formula & symmetry & system & functional & remark & absolute Seebeck coefficient S(T = 300 K) at doping level N = 1e+18 cm⁻³ [uV/K] & absolute Seebeck coefficient S(T = 300 K) at doping level N = 1e+19 cm⁻³ [uV/K] & absolute Seebeck coefficient S(T = 300 K) at doping level N = 1e+20 cm⁻³ [uV/K] & absolute Seebeck coefficient S(T = 300 K) at doping level N = 1e+21 cm⁻³ [uV/K] \\
\hline
AgSnSbS$_{4}$ & #74 & hole carriers & r2SCAN + SOC & The undoped crystal's own electrons and holes change the coefficient by 10 μV/K or more up to 10²⁰ per cm³ at 300 K, up to 10²⁰ at 600 K and up to 10²¹ at 900 K, and the second set's often at heavier doping and lower temperature too. Those values, of which some even have their sign reversed, hang on the gap, and on giving electrons and holes the same relaxation time. r2SCAN usually makes a gap too narrow. HSE06 gives these bands a gap of 0.43 eV & -46 & 46 & 230 & 94 \\
In$_{2}$TeSe$_{4}$ & #87 & electron transport & HSE06 + SOC & - & -420 & -229 & -80 & -35 \\
PtSnS & #29 & electron transport & HSE06 + SOC & - & -401 & -222 & -99 & -38 \\
Ru2HfSi & Fm-3m & electrons & HSE06 + SOC & - & -686 & -487 & -291 & -110 \\